formula, symmetry, system, theory, remark, result, observed
Ge3Si3N8, Pm, at 6 GPa, revPBE, -, calculated energy gap 3.66 eV, -
Ti2Mo2SeTe7, P3m1, under biaxial strain of -1.6% in the (0001) plane, optB86b-vdW, -, density of states within about 0.4 eV of the Fermi energy 0.542 states/eV per atom, -
Sr2RuNbO6, C2/m, +1% uniaxial deformation along [010], DFT-PBEsol, -, lattice constant a 9.657 Å; unit-cell parameter b 5.635 Å; cell length c 5.588 Å; theoretical density 6.226 g/cm3; nearest-neighbor distance averaged over all atoms 2.100 Å; minimum distance from Nb to its nearest neighbors 1.972 Å, -
ScCu2InO4, P-3m1, -, GW (G₀W₀@PBE), -, calculated minimum vertical band gap 2.021 eV, -
NaLaZr2O6, P4/mmm, -, DFT-PBEsol, -, elastic tensor component C33 340.1 GPa; elastic tensor component C44 55.82 GPa; ν (Hill average) 0.300; longitudinal acoustic velocity (polycrystalline average) 7.139 km/s; polycrystalline transverse sound velocity 3.818 km/s; Debye temperature from elastic constants 530.0 K, -
Al2B3Sb5, R3m, -, PET-OMat-S (machine-learned potential), -, compression modulus 66 GPa, -
1T-FeCl2, -, -, DFT (r2SCAN), -, density of states within about 0.4 eV of the Fermi energy 0.654 states/eV per atom; maximum atom-resolved spin moment 3.522 μB, "FeCl2 (hexagonal, R-3m): ordered moment = 4.4 μB (for Fe, neutron diffraction)"
Mg14SiBi, Amm2, under biaxial strain of +1.5% in the (001) plane, PET-OMAD-S (machine-learned potential), -, cell volume per atom 22.7 Å^3/atom, -
BiGaTe3, -, atomically thin sheet, DFT (LDA), doubtful, ionization energy 4.43 eV, -
β-MoGe2, I4/mmm, +1% biaxial strain in the (001) plane, DFT-PBE, without LO-TO splitting, ω_max(Γ) 257 1/cm, -
Ir, -, -, DFT-PBE, -, compression modulus 341 GPa, bulk modulus = 360 GPa (fcc)
L12 TaRh3, Pm-3m, -, MACE-MPA-0 (machine-learned potential), -, E_f -0.61 eV per atom, -
Mg2ZnCl6, C2/m, under biaxial strain of +1% in the (001) plane, PBE+D3(BJ), without LO-TO splitting, ω_max(Γ) 318 1/cm, -
tetragonal AgGaS2, -, under biaxial strain of +2% in the (001) plane, PET-OMat-S (machine-learned potential), -, ΔE vs. the undeformed cell 2.907 meV/atom; mean in-plane stress σ∥ (positive = tensile) 1.123 GPa, -
SnGeS2, -, sheet, MS2, -, ionization energy 4.87 eV, -
tetragonal BaTiO3, -, under biaxial strain of +1.5% in the (100) plane, rigid-ion Morse (force field), doubtful, ΔE vs. the undeformed cell 3.573 meV/atom; mean in-plane stress σ∥ (positive = tensile) 2.908 GPa, -